{"compound": "monoclinic ZrO2", "system": "carbon on the oxygen site (C_{O}), charge +3, spin 1/2, on the O site with 3 Zr at a mean 2.09 Å, about C1 symmetry, nucleus: Zr with 6 O at 2.03 to 2.32 Å and 1 C at 2.48 Å, 2.48 Å from the atom with the most spin", "method": "DD-PBE0 on HSE06 geometries", "⁹¹Zr quadrupole coupling constant CQ [MHz]": -32.8, "Voronoi spin population of the atom [electrons]": 0.061}